| Formula | Case | Method | Remark | E_vac at the face with positive polarisation charge referenced to E_vac at the face with negative polarisation charge [eV] |
|---|---|---|---|---|
| a free-standing (011) film of 8 cation layers cut from polar orthorhombic (Pca21) HfO2 | polar axis c, with 3 HCl taken up on each face per 37 Å² cell | PBEsol on r²SCAN+rVV10 geometries | not checked against measurements; it may have no barrier to the lower form; some molecules are loosely bound and turn easily; sensitive to the arrangement of H; only metastable | -0.61 |
| unsupported 10-cation-layer (111) slab cleaved from ferroelectric o-ZrO2 (Pca21) | polar axis c, bare | r²SCAN on r²SCAN+rVV10 geometries | not checked against measurements; it may have no barrier to the lower form; only metastable | -3.30 |